According to WC, tetragonal Ga$_{2}$ZnY in No. 123 has a formation energy per atom of -0.51 eV atom⁻¹.
According to LDA, NaLi3Sr2Se4 in Cm has a formation energy per atom of -1.65 eV atom⁻¹.
At the MACE-MPA-0 (machine-learned potential) level, Sr2NbO4 in I4/mmm shows a formation energy per atom of -2.90 eV atom⁻¹.
According to PBEsol, tetragonal Al$_{2}$RhRu in No. 123 has a formation energy per atom of -0.90 eV atom⁻¹.
At the rev-vdW-DF2 level, monoclinic Zr$_{3}$HfSc in No. 8 shows a formation energy per atom of 0.02 eV atom⁻¹.
At the r2SCAN level, Cs4KCuO2Se in P4/mmm shows a formation energy per atom of -1.19 eV atom⁻¹.
At the OFR2 level, Ru2PdPtO8 in Immm shows a formation energy per atom of -0.89 eV atom⁻¹.
According to LDA, cubic PbSnBa$_{2}$O$_{6}$ in No. 225 has a formation energy per atom of -2.33 eV atom⁻¹.